orthorhombic Pt3Cs2S2Se2 (Fmm2, No. 42), ε_biax = +1% in the (001) plane
functional: DFT-PBE
hole mass (harmonic mean over directions): 1.347 m_e
energy relative to the unstrained cell: 1.448 meV/atom
mean in-plane stress, positive in tension: 0.760 GPa

hexagonal ScB3N4 (P-6m2, No. 187), with the lattice vectors of AlB3N4
functional: PBE+D3(BJ)
mean distance to the nearest neighbour: 1.563 Å
mean distance from the Sc site to its 3 nearest neighbours: 1.562 Å

monoclinic intermetallic Ag4CuNiSn2 (Pm, No. 6), ε_biax = -2.4% in the (010) plane
functional: PET-OMat-S (machine-learned potential)
volume: 17.2 Å³ per atom

rhombohedral copper gallium fluoride (CuGaF4) (R-3m, No. 166)
functional: SevenNet-l3i5 (machine-learned potential)
lowest optical phonon at the zone centre (negative if imaginary): -33.83 cm⁻¹